* intact Al-Sn bond near the interface of a-Al2O3 on SnO(001), 0.7 Å into the SnO from interface 1, total charge 0, reaction: Al-Sn + HF → Al-F + H-Sn: HISS (remark: one path at one site in one model; may include a change elsewhere in the stack; the end differs between HSE06 and r2SCAN; not checked against measurements) energy change from the isolated neutral site and gaseous HF to the final state -0.45 eV
* near-interface oxygen vacancy in a-HfO2/a-SiO2, structural model 2, 1.2 Å into the amorphous SiO2 from interface 1, total charge 0, reaction: Si-Si + HF → Si-F + H-Si: DFT-HSE06 (remark: one path at one site in one model; an end point may not be fully relaxed; may include a change elsewhere in the stack; the products have a lower arrangement; not checked against measurements) energy change from the isolated neutral site and gaseous HF to the final state -0.47 eV